crystal  space group  method  electronic density of states near the Fermi level (within about 0.2 eV) [states/eV per atom]  spin polarisation of the electronic states near the Fermi level [%]  maximum spin magnetic moment on a single atom [μ_B]
tetragonal Fe5Pd2PtNi2  P4mm  DFT-LDA  0.807  -59.34  2.869